{"formula": "a-InGaZnO4", "case": "O atom (of a hydroxyl; neighbours Ga at 1.87 Å (which has 5 O), In at 2.09 Å (6 O); H at 0.995 Å; 1.0 Å from the defect) at an O vacancy holding two H (charge +2; as one H on metal and a hydroxyl; the missing O was bonded to 2 In, 1 Ga and 1 Zn; nearest metals In at 2.0 Å, Zn at 2.1 Å, Ga at 2.3 Å, In at 2.8 Å and Zn at 3.2 Å)", "xc": "HSE06 ΔSCF on r²SCAN geometries", "remark": "a learned potential made the glass; without the cell's charged background, about 0.2 eV higher per unit of positive charge", "ΔE_B(O 1s) with respect to the pristine-film O average [eV]": 1.58}